First-principles data

Compound & Case & Theory & Remark & d_I-Ti [angstrom] & Bond length between adsorbate I and surface Ir [angstrom] & Height along the surface normal, measured from the adsorbate-free slab's topmost heavy atom [angstrom] \\
\hline
Ir(111) surface with a 1/4 ML (2×2) oxygen overlayer in fcc hollow sites & I atom (in I3Ti; bonded to Ti, and to Ir of the surface; one of 2 alike) of reacted TiI4 (split into I3Ti (on Ir and O) and I (on Ir)), coverage 0.98 per nm² & r²SCAN+rVV10 & other products may be lower & 2.92 & 2.66 & 1.5 \\